DFT results

r²SCAN+rVV10 gives Ga3Se2S2 (C2/m) an average volume per atom of 20 Å³/atom.
r2SCAN meta-GGA predicts that the (111) Heusler Co$_2$TaGa surface has a surface energy of 2.8 J m⁻².